DFT results

Sr2Pd2In3 in C2/m was studied in DFT-r2SCAN, where its reflectance at a wavelength of 450 nm equals 48 %, its reflectance at a wavelength of 550 nm equals 55 %, its reflectance at a wavelength of 633 nm equals 58 % and its reflectance at a wavelength of 650 nm equals 59 %.
Within r2SCAN+rVV10, monoclinic NaPaBrCl4 in C2/m, #12 is found to have a hull distance of 78 meV atom⁻¹, a cohesive energy of 4.18 eV per atom, a crystallographic density Dx of 3.40 g/cm³ and an energy of formation including the spin-orbit interaction of -2.074 eV per atom.
Within DFT-r2SCAN, triclinic Mg2In5Ga2 in P-1, #2 is found to have a principal EFG component Vzz at the Mg site of -0.85 ×10²¹ V/m², an asymmetry parameter of the electric field gradient at Mg of 0.90, an abs(CQ) for Mg of 4.09 MHz, a highest nuclear quadrupole resonance frequency of magnesium of 1.10 MHz, a principal EFG component Vzz at the Ga site of -3.14 ×10²¹ V/m² and an asymmetry parameter of the electric field gradient at Ga of 0.59.
monoclinic Co5Rh2 in C2/c, #15 was studied in DFT-r2SCAN, where its principal EFG component Vzz at the Rh site equals 1.15 ×10²¹ V/m² and its asymmetry parameter of the electric field gradient at Rh equals 0.82.
tetragonal Au2AgGa in P4/mmm, #123 was studied in DFT-r2SCAN, where its orbital-resolved DOS at EF for Au 5d (eV⁻¹ per Au atom) equals 0.075, its orbital-resolved DOS at EF for Ag 4d (eV⁻¹ per Ag atom) equals 0.059, its orbital-resolved DOS at EF for Ga 4s (eV⁻¹ per Ga atom) equals 0.11 and its orbital-resolved DOS at EF for Ga 4p (eV⁻¹ per Ga atom) equals 0.36.
monoclinic SrAu2Sn2 in P2_1/m, #11 was studied in DFT-r2SCAN, where its mean Bader atomic volume of strontium equals 20.4 Å3, its mean Bader atomic volume of gold equals 28.2 Å3 and its mean Bader atomic volume of tin equals 24.6 Å3.
triclinic C4H6Cl2N2OV in P-1, #2 was studied in r2SCAN+rVV10, where its heat of formation equals -0.5 eV per atom.
Within r2SCAN shifted to the HSE06 gap, ZrO2 in Pnma is found to have a photon energy at which the direct absorption coefficient reaches 1 μm⁻¹ of 5.54 eV, a calculated E_onset − Eg of 0.42 eV, a photon energy at which the direct absorption coefficient reaches 10 μm⁻¹ of 6.10 eV, a direct absorption coefficient at 589 nm of 0.00 per μm and an ideal solar cell efficiency for a 0.5 μm thick absorber with direct absorption only of 0.0 %.